Within PET-OMAD, anharmonic (SCPH), static frequency at 300 K, on a structure that the potential relaxed and DFT didn't, Hf3NiO [Cmcm] (temperature: 300) is found to have a static ω(Γ) of the lowest optical branch at T = 300 K (SCPH, MLIP) of 66 cm^-1. AuCa2Cu9 [Immm] (temperature: 300) was studied in PET-MAD, anharmonic (SCPH), static frequency at 300 K, on a structure that the potential relaxed and DFT didn't, where its static ω(Γ) of the lowest optical branch at T = 300 K (SCPH, MLIP) equals 74 cm^-1.